| formula | symmetry | case | theory | remark | defect formation energy [eV] |
|---|---|---|---|---|---|
| Y$_{4}$AgSeS$_{2}$ | P2/m, #10 | neutral Se antisite on the Ag site, 32-atom cell, chemical potentials of the pure elements | SOGGA11 | doubtful: it includes the strain energy of another functional's geometry | -3.92 |
| Ga5AlAs2Sb4 | Cm | neutral Ga vacancy (site 5 of 5), 36-atom cell, from the pure elements | SevenNet-l3i5 (machine-learned potential) | - | 1.28 |
| Pt3Pd5 | R-3m | neutral Pt vacancy, 32-atom cell, Pt-rich | HSE06 | doubtful: it includes the strain energy of another functional's geometry | 1.39 |
| LaRhSn$_{5}$ | P4/mmm, #123 | neutral Rh antisite on the La site, 28-atom cell, chemical potentials of the pure elements | r2SCAN+SOC | doubtful: it includes the strain energy of another functional's geometry | 2.42 |
| RuRh$_{2}$Pt$_{6}$ | C2/m, #12 | neutral Ru vacancy, 36-atom cell, chemical potentials of the pure elements | HSE06 | doubtful: it includes the strain energy of another functional's geometry | 0.67 |
| Ta6NbN7 | Amm2 | neutral N interstitial, 28-atom cell, from the pure elements | vdW-DF3-opt2 | doubtful: it includes the strain energy of another functional's geometry | 4.92 |
| RbKZnGe | Amm2, #38 | neutral Zn vacancy, 32-atom cell, chemical potentials of the pure elements | r2SCAN+rVV10 | - | 1.57 |
| Sc$_{2}$PBi | R3m, #160 | neutral Sc vacancy (site 1 of 2), 28-atom cell, chemical potentials of the pure elements | PET-OMat-S (machine-learned potential) | - | 2.85 |
| CsSrN$_{9}$ | C2/c, #15 | neutral N vacancy (site 3 of 5), 44-atom cell, chemical potentials of the pure elements | HSE06 | - | 0.22 |
| InGaAl4As6 | P3m1 | neutral Al vacancy (site 4 of 4), 48-atom cell, from the pure elements | SevenNet-l3i5 (machine-learned potential) | - | 2.38 |
| In$_{3}$GaP$_{4}$ | R3m, #160 | neutral Ga vacancy (site 1 of 2), 48-atom cell, chemical potentials of the pure elements | PBEsol | - | 4.16 |
| CdZn$_{7}$SeTe$_{7}$ | Pm, #6 | neutral Zn antisite on the Te site (site 6 of 7), 32-atom cell, chemical potentials of the pure elements | PET-OMAD-S (machine-learned potential) | - | 2.79 |
| EuMn$_{2}$As$_{2}$ | P$\bar{3}$m1, #164 | neutral Eu vacancy, 30-atom cell, chemical potentials of the pure elements | PBEsol | - | 3.75 |
| Pd$_{3}$Se$_{4}$ | R$\bar{3}$m, #166 | neutral Se antisite on the Pd site (next to 6 Se), Pd-rich limit, 28-atom supercell | optB88-vdW | doubtful: it includes the strain energy of another functional's geometry | 1.87 |
| Y$_{4}$CSn$_{2}$ | I4/mmm, #139 | neutral Sn vacancy, 35-atom cell, chemical potentials of the pure elements | PBEsol | - | 3.56 |
| Ba$_{3}$SrMg$_{8}$ | R3m, #160 | neutral Mg self-interstitial, 48-atom cell, chemical potentials of the pure elements | MS-PBEl | doubtful: it includes the strain energy of another functional's geometry | 1.77 |